Calculated properties

Compound; Symmetry; Theory; Remark; Result; expt.
CsHgSb; P63/mmc, no. 194; LDA; -; "elastic tensor component C44 11.51 GPa; Poisson's ratio ν_H in the Hill approximation 0.278; polycrystalline longitudinal sound velocity 2.638 km/s; S-wave velocity of the polycrystalline material 1.462 km/s; Θ_D (elastic) 144.4 K"; -
fcc copper; -; optB86b-vdW; -; elastic tensor component C44 82.82 GPa; C44 75.4 GPa (cubic, single crystal, 298 K)
NiPd; P4/nmm; EAM (force field); -; "elastic tensor component C44 79.84 GPa; Poisson's ratio ν_H in the Hill approximation 0.354; polycrystalline longitudinal sound velocity 4.652 km/s; S-wave velocity of the polycrystalline material 2.208 km/s; Θ_D (elastic) 314.4 K"; -
wurtzite gallium antimonide; -; PBEsol; -; "elastic tensor component C44 24.23 GPa; Poisson's ratio ν_H in the Hill approximation 0.253; empirically predicted hardness H_V 4.535 GPa; polycrystalline longitudinal sound velocity 4.036 km/s; S-wave velocity of the polycrystalline material 2.322 km/s; Θ_D (elastic) 251.2 K"; "GaSb (F-43m): Knoop hardness 450 kgf/mm² (300 K), longitudinal speed of sound 4.26 km/s (298 K), transverse speed of sound 2.52 km/s, Debye temperature 265 K (bulk value); GaSb (sphalerite, F-43m): Poisson's ratio 0.3"
Li3In; Fm-3m; r²SCAN+D3(BJ); -; "elastic tensor component C44 29.88 GPa; Poisson's ratio ν_H in the Hill approximation 0.245"; -
TaWCN; P3m1; PET-OMAD-S (machine-learned potential); -; "elastic tensor component C44 13.37 GPa; Poisson's ratio ν_H in the Hill approximation 0.456; polycrystalline longitudinal sound velocity 4.777 km/s; S-wave velocity of the polycrystalline material 1.366 km/s; Θ_D (elastic) 198.4 K"; -
AlGa3P3N; R3m, no. 160; PBEsol; -; "elastic tensor component C44 49.00 GPa; Poisson's ratio ν_H in the Hill approximation 0.268; empirically predicted hardness H_V 8.298 GPa; polycrystalline longitudinal sound velocity 6.536 km/s; S-wave velocity of the polycrystalline material 3.680 km/s; Θ_D (elastic) 469.1 K"; -
Sn2GeSiO8; I-4, no. 82; SevenNet-l3i5+D3(BJ) (machine-learned potential); -; "elastic tensor component C44 32.02 GPa; Poisson's ratio ν_H in the Hill approximation 0.372; polycrystalline longitudinal sound velocity 6.241 km/s; S-wave velocity of the polycrystalline material 2.816 km/s; Θ_D (elastic) 435.2 K"; -
CoPd3Si8; R-3m, no. 166; PET-OMat-S (machine-learned potential); doubtful: it relaxed to a cell whose proportions differ from the given one's by over 8%; "elastic tensor component C44 36.09 GPa; Poisson's ratio ν_H in the Hill approximation 0.365; polycrystalline longitudinal sound velocity 5.808 km/s; S-wave velocity of the polycrystalline material 2.674 km/s; Θ_D (elastic) 361.1 K"; -
Ta2HfC3; I4/mmm, no. 139; PET-OMat-S (machine-learned potential); -; "elastic tensor component C44 158.6 GPa; Poisson's ratio ν_H in the Hill approximation 0.227; polycrystalline longitudinal sound velocity 6.235 km/s; S-wave velocity of the polycrystalline material 3.706 km/s; Θ_D (elastic) 539.5 K"; -
CdFeO2; P4/mmm, no. 123; PET-OMat-S (machine-learned potential); -; "elastic tensor component C44 47.42 GPa; Poisson's ratio ν_H in the Hill approximation 0.383; polycrystalline longitudinal sound velocity 5.151 km/s; S-wave velocity of the polycrystalline material 2.244 km/s; Θ_D (elastic) 326.5 K"; -
PdNiIn2Sn4; P-3m1, no. 164; SevenNet-l3i5 (machine-learned potential); -; "elastic tensor component C44 15.46 GPa; Poisson's ratio ν_H in the Hill approximation 0.399; polycrystalline longitudinal sound velocity 3.062 km/s; S-wave velocity of the polycrystalline material 1.254 km/s; Θ_D (elastic) 146.4 K"; -
bcc niobium metal; -; PBEsol; -; elastic tensor component C44 18.50 GPa; C44 28.4 GPa (single crystal, 298 K)
Cd2SeTe; P3m1, no. 156; PET-OMat-S (machine-learned potential); -; "elastic tensor component C44 11.86 GPa; Poisson's ratio ν_H in the Hill approximation 0.341; polycrystalline longitudinal sound velocity 3.242 km/s; S-wave velocity of the polycrystalline material 1.591 km/s; Θ_D (elastic) 165.8 K"; -
Sr2MnS4; I4/mmm, no. 139; PET-OMat-S (machine-learned potential); -; "elastic tensor component C44 17.76 GPa; Poisson's ratio ν_H in the Hill approximation 0.329; polycrystalline longitudinal sound velocity 4.685 km/s; S-wave velocity of the polycrystalline material 2.365 km/s; Θ_D (elastic) 277.9 K"; -
Li2BiNbO6; R3; PET-MAD-S 1.6 (machine-learned potential); -; elastic tensor component C44 94.91 GPa; -
Sr2MnCoO6; P4/mmm, no. 123; PET-OMat-S (machine-learned potential); -; elastic tensor component C44 87.68 GPa; -
TiWCP; R3m, no. 160; PET-MAD-S 1.6 (machine-learned potential); -; "elastic tensor component C44 125.8 GPa; Poisson's ratio ν_H in the Hill approximation 0.275; polycrystalline longitudinal sound velocity 6.318 km/s; S-wave velocity of the polycrystalline material 3.519 km/s; Θ_D (elastic) 500.1 K"; -
Hg5STe4; I4/mmm, no. 139; PET-OMat-S (machine-learned potential); -; "elastic tensor component C44 12.19 GPa; Poisson's ratio ν_H in the Hill approximation 0.336; polycrystalline longitudinal sound velocity 2.604 km/s; S-wave velocity of the polycrystalline material 1.295 km/s; Θ_D (elastic) 142.4 K"; -
Cd2Hg3S3Se2; R3m, no. 160; Stillinger-Weber (force field); -; elastic tensor component C44 24.00 GPa; -
VMo2N3; P-6m2, no. 187; SevenNet-0 (machine-learned potential); -; "elastic tensor component C44 60.29 GPa; Poisson's ratio ν_H in the Hill approximation 0.355; polycrystalline longitudinal sound velocity 7.332 km/s; S-wave velocity of the polycrystalline material 3.478 km/s; Θ_D (elastic) 544.9 K"; -
ScGaO3; R32, no. 155; SevenNet-l3i5 (machine-learned potential); -; "elastic tensor component C44 66.65 GPa; Poisson's ratio ν_H in the Hill approximation 0.320; polycrystalline longitudinal sound velocity 7.566 km/s; S-wave velocity of the polycrystalline material 3.897 km/s; Θ_D (elastic) 583.9 K"; -
Ga6O; R-3m, no. 166; MACE-MPA-0 (machine-learned potential); -; "elastic tensor component C44 16.93 GPa; Poisson's ratio ν_H in the Hill approximation 0.281; polycrystalline longitudinal sound velocity 3.777 km/s; S-wave velocity of the polycrystalline material 2.086 km/s; Θ_D (elastic) 249.9 K"; -
L12 TiCo3; Pm-3m; PBEsol; -; elastic tensor component C44 136.1 GPa; -
V2RuNiSi2; R3m, no. 160; PET-OMat-S (machine-learned potential); -; "elastic tensor component C44 59.23 GPa; Poisson's ratio ν_H in the Hill approximation 0.332; polycrystalline longitudinal sound velocity 6.356 km/s; S-wave velocity of the polycrystalline material 3.189 km/s; Θ_D (elastic) 435.6 K"; -
InGaSb2; P3m1; PBEsol; doubtful; "elastic tensor component C44 19.59 GPa; Poisson's ratio ν_H in the Hill approximation 0.276; empirically predicted hardness H_V 3.644 GPa; polycrystalline longitudinal sound velocity 3.724 km/s; S-wave velocity of the polycrystalline material 2.071 km/s; Θ_D (elastic) 217.2 K"; -
Li2IrWO6; R-3; PET-OMat-S (machine-learned potential); -; elastic tensor component C44 115.7 GPa; -
TaW2; I4/mmm, no. 139; EAM (force field); -; "elastic tensor component C44 132.8 GPa; Poisson's ratio ν_H in the Hill approximation 0.301; polycrystalline longitudinal sound velocity 4.787 km/s; S-wave velocity of the polycrystalline material 2.555 km/s; Θ_D (elastic) 334.1 K"; -
Co3Cu; P-6m2, no. 187; PET-OMat-S (machine-learned potential); -; "elastic tensor component C44 60.31 GPa; Poisson's ratio ν_H in the Hill approximation 0.307; polycrystalline longitudinal sound velocity 5.507 km/s; S-wave velocity of the polycrystalline material 2.907 km/s; Θ_D (elastic) 434.2 K"; -
MgSnSeTe; P4/mmm, no. 123; PET-MAD-S 1.6 (machine-learned potential); -; "elastic tensor component C44 21.10 GPa; Poisson's ratio ν_H in the Hill approximation 0.252; polycrystalline longitudinal sound velocity 4.024 km/s; S-wave velocity of the polycrystalline material 2.318 km/s; Θ_D (elastic) 255.8 K"; -
SrEu3O4; Pm-3m; PBE; -; "elastic tensor component C44 56.02 GPa; maximum atom-resolved spin moment 6.597 Bohr magnetons; Poisson's ratio ν_H in the Hill approximation 0.227; polycrystalline longitudinal sound velocity 4.788 km/s; S-wave velocity of the polycrystalline material 2.845 km/s; Θ_D (elastic) 368.0 K"; -
K5Cl4I; P4/mmm, no. 123; PET-MAD-S 1.6 (machine-learned potential); -; elastic tensor component C44 5.50 GPa; -